rev-vdW-DF2 run on C adatoms on Al/Cu-terminated η2-CuAl(001), axes b < c < a, supercell area of 1.23 nm² (remark: not checked against measurements; the surface itself rearranges) finished: mean formation energy per adsorbate (8.1 per nm², against CH4(g) and H2(g)) = 2.27 eV, mean formation energy per adsorbate (10.6 per nm², against CH4(g) and H2(g)) = 2.58 eV
r2SCAN meta-GGA run on amorphous In-Ga-Zn-O (In:Ga:Zn = 4:1:1), O atom (bonded to 3 In and 1 Zn; 3.64 Å from the defect) at an O vacancy (charge +2; the missing O was bonded to 4 In; nearest metals In at 2.2 Å, In at 2.5 Å, In at 2.5 Å, In at 2.6 Å and In at 3.1 Å) (remark: such values missed their lab check; a learned potential made the glass) finished: quadrupole coupling C_Q of ¹⁷O = -2.58 MHz, field-gradient asymmetry η = 0.86
DD-PBE0 on HSE06 geometries run on low quartz (silica), defect pair of nitrogen incorporated on the oxygen sublattice and sulfur incorporated on the oxygen sublattice, charge 0, spin 1/2, about C1 symmetry, nucleus: S with 2 Si at 2.09 Å, part of the defect, 2.78 Å from the atom with the most spin finished: quadrupole coupling eQVzz/h of ³³S = -17.8 MHz, net spin on the atom (in its Voronoi cell) = 0.116 electrons
r2SCAN meta-GGA run on gallium arsenide (space group F-43m, #216), Sb_As at the As core of the perfect 60° dislocation, Burgers vector 1/2⟨110⟩, line along ⟨110⟩, glide plane (111), core structure: glide set, with a 5/7 ring and a single period, one defect per 16.0 Å of line finished: distance from Sb to its nearest atom (at the core, charge 0) = 2.62 Å, Löwdin charge of Sb (at the core, charge 0) = 0.21 e, distance of its best site from the core's centre (charge 0) = 3.5 Å, excess Voronoi volume of its best site in the clean core (charge 0) = 9.4 %
r²SCAN+rVV10 on r²SCAN geometries run on an extra La atom in amorphous Y2Si2O7, charge +2, Fermi level at mid-gap, mean over cells' lowest sites (remark: not checked against measurements; a learned potential made the glass; charge or spin leaves the guest in some cells) finished: solution energy (against bulk La) = -3.05 eV, solution energy (against a free La atom) = -7.27 eV
HSE06 hybrid DFT run on hexagonal gallium nitride, defect pair of lithium incorporated on the gallium sublattice and manganese incorporated on the gallium sublattice, charge 0, spin 1, about Cs symmetry, nucleus: N with 1 Mn at 1.71 Å, 2 Ga at 2.00 Å and 1 Li at 2.27 Å, 1.71 Å from the atom with the most spin finished: isotropic ¹⁴N hyperfine coupling a = -3.67 MHz, axial ¹⁴N hyperfine coupling b (A∥ = a + 2b) = -2.23 MHz, quadrupole coupling eQVzz/h of ¹⁴N = 1.17 MHz, field-gradient asymmetry η = 0.61, net spin on the atom (in its Voronoi cell) = -0.079 electrons, net s spin on the atom (in its PAW sphere) = -0.004 electrons
rev-vdW-DF2 run on Mo(PhEt)2 adsorbed on Mo(321) precovered with 7.8 H per nm², 1.67 nm² cell, PhEt: ethylbenzene (remark: this method missed its lab check on clean surfaces; an adsorbate's ring lies on the surface, and has nearly left its metal) finished: adsorption energy (negative if bound) = -4.99 eV, change in adsorption energy from the clean surface (positive if weaker) = 0.76 eV
rev-vdW-DF2 run on 3-layer stack of α-In2Se3-type In2S3 (fourfold side down) in AbBcA BcCaB CaAbC stacking, registry given bottom first, anions in caps (remark: not checked against measurements; rough, as the gap is nearly or fully closed; this method probably binds layers somewhat too strongly) finished: interlayer binding energy (per interface) = 17.62 meV/Å²
ωB97M-V/C-PCM//B3LYP-D4 run on the aqueous reaction HOCl + GeH2(OH)(GeH3) → HCl + GeH2(OH)(OGeH3), undissociated molecules at 1 mol/L in pure water, no explicit solvent (remark: checked against only a few measurements) finished: Gibbs energy of reaction at 25 °C = -285.5 kJ/mol
r2SCAN meta-GGA run on amorphous ternary oxide containing gallium and zinc in a mole ratio of 1 to 1, O atom (bonded to 3 Ga; 3.64 Å from the defect) at interstitial H (charge -1; as a hydroxyl; nearest metals Zn at 2.5 Å, Ga at 2.5 Å, Zn at 2.5 Å, Ga at 2.6 Å and Ga at 3.0 Å) (remark: such values missed their lab check; a learned potential made the glass; metals trap two of the electrons; includes a lasting rearrangement of the glass) finished: quadrupole coupling C_Q of ¹⁷O = 5.32 MHz, field-gradient asymmetry η = 0.14
r²SCAN on HSE06 geometries run on 4H-silicon carbide, sulfur incorporated on the silicon sublattice, 4H polytype, charge -1, spin 1/2, on the quasi-cubic site of Si, about Cs symmetry, nucleus: Si with 4 C at 1.88 to 1.89 Å, 3.47 Å from the atom with the most spin, mean of 2 alike finished: net spin on the atom (in its Voronoi cell) = 0.002 electrons
HSE06 hybrid DFT run on rutile tin dioxide (space group P42/mnm, #136), defect pair of zinc incorporated on the tin sublattice and the oxygen vacancy, ground-state structure at each charge state q (remark: not checked against measurements) finished: lowest principal value of the elastic dipole (positive if it expands the crystal) (charge 0) = -4.8 eV, middle principal value of the elastic dipole (positive if it expands the crystal) (charge 0) = 0.7 eV, highest principal value of the elastic dipole (positive if it expands the crystal) (charge 0) = 8.1 eV
HSE06 ΔSCF on r²SCAN+rVV10 geometries run on amorphous Si3N4 with 4.3 F and 4.3 NH per nm², C atom (bonded to 3 H and Al; one of 2 alike) of intact adsorbed AlMe2Cl, coverage 0.86 per nm² (remark: not checked against measurements; one small patch, and a learned potential made the glass; the surface is metastable, as it has a lower form) finished: core-level C 1s binding-energy shift (relative to C bonded to 3 H and Al in gaseous AlMe2Cl) = -2.20 eV
PBEsol on r²SCAN+rVV10 geometries run on short-circuited SrVO3(001)/wurtzite GaN(0001)/SrVO3(001) capacitor with VO2-terminated electrodes, 8 cation layers thick, cubic perovskite SrVO3 strained to match the film, single domain with abrupt interfaces (remark: not checked against measurements; an electrode reconstructed; sensitive to spin; a band edge is near the Fermi level in r2SCAN+rVV10, so carriers may spill into the film) finished: out-of-plane electric field in the film (negative if it opposes the polarization) = -8.1 MV/cm
HSE06-D3(BJ)//r²SCAN+rVV10 run on uncovered (110) surface of TiO2 in the rutile structure, ligand transfer O* + Htfac → O-H* + tfac* (tfac = trifluoroacetylacetonate), which hands tfac to a top Ti atom (originally bonded to 5 O), 1.15 nm² supercell (remark: not checked against measurements; sensitive to the slab's thickness; the barrier may be largely the molecule's release from another site) finished: activation barrier (from the adsorbed state) = 0.24 eV, transition-state energy (relative to the separated reactants) = -1.20 eV, reverse barrier = 1.00 eV, overall barrier (largest rise from any state to a later one) = 0.24 eV
PBEsol on r²SCAN geometries run on additional potassium atom in the amorphous TiN matrix, largest interstitial voids as initial sites, relaxed, arithmetic mean over sites (remark: not checked against measurements; a learned potential made the glass; the glass settled further at some sites; an estimate, as the glass settled further at some sites) finished: solution energy (against bulk K) = 2.42 eV